Simulation summary

| compound | space group | case | functional | remark | result |
|---|---|---|---|---|---|
| HfNTi | Cmmm | neutral V_N defect (next to 2 Hf and 4 Ti), 24-atom cell, from the pure elements | DFT-PBE | doubtful: it includes the strain energy of another functional's geometry | ΔEf 4.39 eV |
| InAs (indium arsenide) | - | (110) thin film, about 13 Å thick, with Sb for the outermost As | hybrid DFT (HSE06) | - | theoretical energy gap 0.97 eV |